First-principles data

According to DFT-PBE, diamond (C) has a Hill-averaged shear modulus GH of 518.4 GPa, a Young's modulus E in the Hill approximation of 1113 GPa, a c11 of 1052 GPa, a c12 of 125.6 GPa and a c44 of 558.7 GPa. Experimentally, it has a shear modulus of 530.6 GPa (diamond, 300 K), a Young's modulus of 1000 GPa (diamond, type IIa), a C11 of 1076.4 GPa (cubic, 298 K), a C12 of 125 GPa (cubic, single crystal) and a C44 of 578 GPa (diamond, single crystal, 298 K, adiabatic).
At the DFT-PBEsol level, TaWCN (Cm) (+4.5% uniaxial strain along [010], other dimensions held) shows an avg. NN distance rNN of 2.197 angstrom, a d_min(W–first shell) of 2.213 angstrom and a distance from W to its farthest first-shell neighbor of 2.260 angstrom.
At the DFT-r2SCAN level, In4GeO8 (No. 12) shows a formation energy per atom of -1.74 eV/atom.
According to vdW-DF-cx, 3C-SiC (F-43m) (-1% uniaxial strain along [001]) has a min. optical phonon freq. at Γ (imag. as negative) of 803.0 cm^-1.
At the MACE-MPA-0 (machine-learned potential) level, Ba4Zr3SnO12 (No. 123) (+1% (001) biaxial strain) shows a min. optical phonon freq. at Γ (imag. as negative) of 52.50 cm^-1.
At the DFT-PBE level, Ta5VC6 (P-3m1) (+3% uniaxial strain along [11-20], other dimensions held) shows a calculated band-gap energy of 0.00 eV.
According to revTPSS, Ba2TiRuO6 (No. 12) (lattice parameters set to Ba2PbRuO6 values) has a calculated band-gap energy of 0.00 eV.
At the DFT-r2SCAN level, Ta4WTi2C7 (Cm) (-2.4% biaxial strain in the (001) plane, other dimensions held) shows an avg. NN distance rNN of 2.136 angstrom, a d_min(Ta–first shell) of 2.128 angstrom and a distance from Ta to its farthest first-shell neighbor of 2.220 angstrom.
At the DFT-PBEsol level, SrAl2ZrO6 (No. 121) shows a formation energy per atom of -3.09 eV/atom.
According to DFT (LDA), Tl2TeCl6 (No. 225) (ε = +2% along [001], all other strain components zero) (remark: without LO-TO splitting) has a highest-frequency Γ mode without LO–TO splitting of 305 cm^-1.
According to DFT-PBEsol, Ge2AlTaO6 (No. 123) has a conduction-band effective mass of 0.24 m0.
According to r2SCAN+rVV10, YAl2BN4 (Cm) (at 6 GPa) has a V/N of 9.5 A^3/atom.